First-principles data

Crystal; Space group; System; Method; Remark; Result
hexagonal TaN; P-6m2, hexagonal; Pt impurity, rich limits from the elemental reference phases or the onset of spontaneous vacancy formation, neglecting secondary compound phases; PBEsol on r²SCAN geometries; "not checked against measurements; this route is in doubt"; "equilibrium activation energy for diffusion by the interstitial mechanism, relative to its most stable site (Ta-rich limit) 10.17 eV; equilibrium activation energy for diffusion by the interstitial mechanism, relative to its most stable site (N-rich limit) 12.84 eV"
NiSi2; Fm-3m; dissolved Al, rich limits set by the pure elements or spontaneous vacancies, ignoring other compounds; r2SCAN meta-GGA; not checked against measurements; "equilibrium activation energy for diffusion by the interstitial mechanism, relative to its most stable site (Ni-rich limit) 6.30 eV; equilibrium activation energy for diffusion by the interstitial mechanism, relative to its most stable site (Si-rich limit) 6.13 eV"
orthorhombic RhSi; Pnma, orthorhombic; Li impurity, rich limits from the elemental reference phases or the onset of spontaneous vacancy formation, neglecting secondary compound phases; PBEsol on r²SCAN geometries; not checked against measurements; "equilibrium activation energy for diffusion by the interstitial mechanism, relative to its most stable site (Rh-rich limit) 2.33 eV; equilibrium activation energy for diffusion by the interstitial mechanism, relative to its most stable site (Si-rich limit) 2.46 eV"
cubic HfC; Fm-3m, cubic; Ag impurity, rich limits from the elemental reference phases or the onset of spontaneous vacancy formation, neglecting secondary compound phases; RPBE on r²SCAN geometries; not checked against measurements; "equilibrium activation energy for diffusion by the interstitial mechanism, relative to its most stable site (Hf-rich limit) 6.75 eV; equilibrium activation energy for diffusion by the interstitial mechanism, relative to its most stable site (C-rich limit) 5.63 eV"
tetragonal IrO₂; P4₂/mnm, tetragonal; Os impurity, rich limits from the elemental reference phases or the onset of spontaneous vacancy formation, neglecting secondary compound phases; r2SCAN meta-GGA; "not checked against measurements; this route is in doubt"; "equilibrium activation energy for diffusion by the interstitial mechanism, relative to its most stable site (Ir-rich limit) 6.53 eV; equilibrium activation energy for diffusion by the interstitial mechanism, relative to its most stable site (O-rich limit) 9.39 eV"